First-principles data

Q: What does PBEsol give for Ta2MoSi [Ama2] (remark: without LO-TO splitting)?
A: The highest Γ-point phonon frequency is 300 cm^-1.

Q: What does PBEsol give for cubic Be3CdTe4 [P-43m] (fixed Be3ZnTe4 cell) (remark: without LO-TO splitting)?
A: The highest Γ-point phonon frequency is 511 cm^-1.

Q: What does PBEsol give for tetragonal Rb2MoOBr5 [I4mm] (fixed Cs2MoOBr5 cell) (remark: without LO-TO splitting)?
A: The highest Γ-point phonon frequency is 961 cm^-1.

Q: What does LDA give for tetragonal WRh [P4/nmm] (remark: without LO-TO splitting)?
A: The highest Γ-point phonon frequency is 240 cm^-1.